Rb2AgNiF6 in Fm-3m; WC; total magnetic moment per atom: 0.10 μB per atom
Ba5V5O14 in P-3m1, No. 164, +1% biaxial strain parallel to (0001); r²SCAN; computed band gap: 0.00 eV
CoNiCu4Al4 in Cm, No. 8, under an applied pressure of 3 GPa; PBEsol; mean atomic volume: 12.7 Å3/atom
Mg3Cd2HgSe6 in P3m1, No. 156; PET-OMat-S (machine-learned potential); Voigt–Reuss–Hill shear modulus: 15.32 GPa; Hill Young's modulus EH: 41.18 GPa; elastic tensor component C11: 65.61 GPa; elastic tensor component C12: 36.43 GPa; elastic tensor component C13: 30.62 GPa; elastic tensor component C33: 70.18 GPa